With r²SCAN+rVV10, we obtain for gold on the indium site (Au$_{In}$) in InSb (remark: this charge state isn't settled) a Bader charge of the Au atom in charge state 0 of -0.56 e.